compound & case & functional & remark & Si 2p binding energy shift from the defect-free crystal in the initial-state approximation, for one atom 2.3 Å from the defect centre (lower value of 2 site types at this distance) [eV] & mean Si 2p BE shift vs. defect-free bulk in the initial-state approximation (3 atoms 2.3 Å from the defect centre, higher-valued of 2 groups at this distance) [eV] & initial-state contribution to the Si 2p XPS binding-energy shift from the pristine crystal, averaged over 3 atoms 3.7 Å from the defect centre [eV] & initial-state contribution to the Si 2p XPS binding-energy shift from the pristine crystal, averaged over 6 atoms 3.8 Å from the defect centre [eV] & initial-state contribution to the Si 2p XPS binding-energy shift from the pristine crystal, averaged over 3 atoms 4.1 Å from the defect centre [eV] \\
\hline
elemental silicon & Ir_Si, defect charge of -1 & r2SCAN & such values missed their lab check; one k-point can split like atoms by about 0.3 eV; the frozen core may make Si's shifts 10 to 20% too large & -0.98 & -0.29 & -0.37 & -0.25 & -0.46 \\